{"formula": "Ti3AsSe3", "sg": "P63/m", "case": "(0001) surface plane, 8.8 Å slab", "xc": "r²SCAN", "average nearest-neighbor distance [Å]": 2.481, "film thickness measured between the outermost atomic centers [Å]": 8.004, "minimum nearest-neighbour distance [Å]": 2.427}
{"formula": "Cu8P", "sg": "I4/mmm", "case": "(100) surface, 3.8 Å film", "xc": "r²SCAN", "average nearest-neighbor distance [Å]": 2.408, "film thickness measured between the outermost atomic centers [Å]": 2.373, "minimum nearest-neighbour distance [Å]": 2.358}
{"formula": "ReZnF6", "sg": "R-3", "case": "(11-20) surface plane, 5.2 Å slab", "xc": "r²SCAN", "average nearest-neighbor distance [Å]": 1.929, "film thickness measured between the outermost atomic centers [Å]": 4.398, "minimum nearest-neighbour distance [Å]": 1.882}
{"formula": "Ni3GeTe2", "sg": "P63/mmc", "case": "2D form, 2-layer stack", "xc": "r2SCAN+D3(BJ)", "average nearest-neighbor distance [Å]": 2.459, "geometric thickness (center to center of the outermost atoms) [Å]": 13.28, "average layer-to-layer distance [Å]": 8.140}
{"formula": "SnMgF6", "sg": "R-3", "case": "(11-20) surface plane, 8.0 Å slab", "xc": "HSE06", "average nearest-neighbor distance [Å]": 1.945, "film thickness measured between the outermost atomic centers [Å]": 7.677, "minimum nearest-neighbour distance [Å]": 1.891}
{"formula": "HfV2Ga4", "sg": "I4/mmm", "case": "(101) surface, 12.0 Å film", "xc": "r²SCAN", "average nearest-neighbor distance [Å]": 2.541, "film thickness measured between the outermost atomic centers [Å]": 10.55, "minimum nearest-neighbour distance [Å]": 2.413}
{"formula": "SnTaTi", "sg": "I4/mmm", "case": "(001) surface plane, 7.3 Å slab", "xc": "r²SCAN", "average nearest-neighbor distance [Å]": 2.820, "film thickness measured between the outermost atomic centers [Å]": 4.578, "minimum nearest-neighbour distance [Å]": 2.818}
{"formula": "CdK2GeSe4", "sg": "I-4", "case": "(100) surface plane, 7.5 Å slab", "xc": "HSE06", "average nearest-neighbor distance [Å]": 2.614, "film thickness measured between the outermost atomic centers [Å]": 6.273, "minimum nearest-neighbour distance [Å]": 2.274}
{"formula": "monoclinic Y2O3", "case": "(001) surface plane, 22.5 Å slab", "xc": "HSE06", "average nearest-neighbor distance [Å]": 2.202, "film thickness measured between the outermost atomic centers [Å]": 21.40, "minimum nearest-neighbour distance [Å]": 2.017}
{"formula": "FeRu2Nb", "sg": "P4/mmm", "case": "(110) surface plane, 6.6 Å slab", "xc": "PBEsol", "average nearest-neighbor distance [Å]": 2.558, "film thickness measured between the outermost atomic centers [Å]": 4.453, "minimum nearest-neighbour distance [Å]": 2.464}
{"formula": "Cu2Rh5Mn", "sg": "I4/mmm", "case": "(100) surface plane, 5.6 Å slab", "xc": "PBEsol", "average nearest-neighbor distance [Å]": 2.562, "film thickness measured between the outermost atomic centers [Å]": 3.738, "minimum nearest-neighbour distance [Å]": 2.550}
{"formula": "V2Ti3N4", "sg": "C2/m", "case": "(001) surface plane, 18.6 Å slab", "xc": "r²SCAN", "average nearest-neighbor distance [Å]": 2.001, "film thickness measured between the outermost atomic centers [Å]": 16.91, "minimum nearest-neighbour distance [Å]": 1.886}
{"formula": "TiSiSb", "sg": "P4/nmm", "case": "(100) surface plane, 5.4 Å slab", "xc": "r²SCAN", "average nearest-neighbor distance [Å]": 2.658, "film thickness measured between the outermost atomic centers [Å]": 3.892, "minimum nearest-neighbour distance [Å]": 2.476}
{"formula": "Pd3V2", "sg": "Cmcm", "case": "(001) surface plane, 8.7 Å slab", "xc": "r²SCAN", "average nearest-neighbor distance [Å]": 2.488, "film thickness measured between the outermost atomic centers [Å]": 6.748, "minimum nearest-neighbour distance [Å]": 2.355}
{"formula": "YAg8", "sg": "I4/mmm", "case": "(110) surface, 6.2 Å film", "xc": "r²SCAN", "average nearest-neighbor distance [Å]": 2.919, "film thickness measured between the outermost atomic centers [Å]": 4.274, "minimum nearest-neighbour distance [Å]": 2.881}
{"formula": "SnCoRuMn", "sg": "F-43m", "case": "(110) surface plane, 6.4 Å slab", "xc": "PBEsol", "average nearest-neighbor distance [Å]": 2.504, "film thickness measured between the outermost atomic centers [Å]": 4.835, "minimum nearest-neighbour distance [Å]": 2.423}
{"formula": "Ga2Y2Mg", "sg": "P4/mbm", "case": "(100) surface plane, 14.6 Å slab", "xc": "r²SCAN", "average nearest-neighbor distance [Å]": 2.820, "film thickness measured between the outermost atomic centers [Å]": 13.47, "minimum nearest-neighbour distance [Å]": 2.586}
{"formula": "Y2TeSe", "sg": "P4mm", "case": "(110) surface plane, 14.5 Å slab", "xc": "PBEsol", "average nearest-neighbor distance [Å]": 2.868, "film thickness measured between the outermost atomic centers [Å]": 12.51, "minimum nearest-neighbour distance [Å]": 2.726}
{"formula": "Ga2Cs2As2O", "sg": "C2/m", "case": "(110) surface plane, 3.8 Å slab", "xc": "HSE06", "average nearest-neighbor distance [Å]": 2.421, "film thickness measured between the outermost atomic centers [Å]": 3.233, "minimum nearest-neighbour distance [Å]": 1.825}
{"formula": "Ni2PdCo2", "case": "film, in (10-11) orientation,, approximately 9 Å thick, indexed in the ordered unit cell, with Ru on the outermost Pd sites", "xc": "PBEsol", "average nearest-neighbor distance [Å]": 2.408, "geometric thickness (center to center of the outermost atoms) [Å]": 7.937, "substituent–host NN distance in the slab [Å]": 2.472}
{"formula": "NiSr2Ge2", "sg": "C2/m", "case": "(010) surface plane, 6.4 Å slab", "xc": "r²SCAN", "average nearest-neighbor distance [Å]": 2.641, "film thickness measured between the outermost atomic centers [Å]": 4.611, "minimum nearest-neighbour distance [Å]": 2.281}
{"formula": "Fe2LaSi", "case": "film, in (11-20) orientation,, approximately 8 Å thick, indexed in the ordered unit cell, with Mn on the outermost Fe sites", "xc": "PBEsol", "average nearest-neighbor distance [Å]": 2.456, "geometric thickness (center to center of the outermost atoms) [Å]": 6.172, "substituent–host NN distance in the slab [Å]": 2.356}
{"formula": "Pt4Ca3Si2", "sg": "C2/m", "case": "(010) surface plane, 4.2 Å slab", "xc": "r²SCAN", "average nearest-neighbor distance [Å]": 2.477, "film thickness measured between the outermost atomic centers [Å]": 2.657, "minimum nearest-neighbour distance [Å]": 2.300}
{"formula": "SnIrS4", "sg": "C2/m", "case": "2D form, 2-layer stack", "xc": "r2SCAN+D3(BJ)", "average nearest-neighbor distance [Å]": 2.385, "geometric thickness (center to center of the outermost atoms) [Å]": 8.184, "average layer-to-layer distance [Å]": 5.426}
{"formula": "CuAuPd4", "sg": "P4/mmm", "case": "(101) surface plane, 10.7 Å slab", "xc": "r²SCAN", "average nearest-neighbor distance [Å]": 2.643, "film thickness measured between the outermost atomic centers [Å]": 9.703, "minimum nearest-neighbour distance [Å]": 2.528}
{"formula": "InAu4Pd", "sg": "C2/m", "case": "(100) surface plane, 4.3 Å slab", "xc": "r²SCAN", "average nearest-neighbor distance [Å]": 2.862, "film thickness measured between the outermost atomic centers [Å]": 2.853, "minimum nearest-neighbour distance [Å]": 2.853}
{"formula": "Ti2ZrHfN4", "sg": "P4mm", "case": "(110) surface plane, 4.4 Å slab", "xc": "r²SCAN", "average nearest-neighbor distance [Å]": 2.093, "film thickness measured between the outermost atomic centers [Å]": 2.365, "minimum nearest-neighbour distance [Å]": 2.012}
{"formula": "Al2CuSe4", "sg": "I-42m", "case": "(101) surface plane, 4.8 Å slab", "xc": "r²SCAN", "average nearest-neighbor distance [Å]": 2.412, "film thickness measured between the outermost atomic centers [Å]": 3.530, "minimum nearest-neighbour distance [Å]": 2.391}
{"formula": "Ir2B3", "sg": "P63/mmc", "case": "(10-10) surface plane, 8.0 Å slab", "xc": "r²SCAN", "average nearest-neighbor distance [Å]": 2.049, "film thickness measured between the outermost atomic centers [Å]": 6.043, "minimum nearest-neighbour distance [Å]": 1.886}
{"formula": "BeZnSe2", "case": "(010) film, about 8 Å thick ({110} on the underlying cubic axes), with Te for the outermost Se", "xc": "PBEsol", "average nearest-neighbor distance [Å]": 2.331, "geometric thickness (center to center of the outermost atoms) [Å]": 6.433, "substituent–host NN distance in the slab [Å]": 2.430}
{"formula": "HgGeS", "sg": "P3m1", "case": "(11-20) surface, 8.9 Å film", "xc": "r²SCAN", "average nearest-neighbor distance [Å]": 2.492, "film thickness measured between the outermost atomic centers [Å]": 7.404, "minimum nearest-neighbour distance [Å]": 2.288}
{"formula": "TaGeSb", "sg": "P4/nmm", "case": "(100) surface plane, 11.1 Å slab", "xc": "r²SCAN", "average nearest-neighbor distance [Å]": 2.719, "film thickness measured between the outermost atomic centers [Å]": 9.429, "minimum nearest-neighbour distance [Å]": 2.561}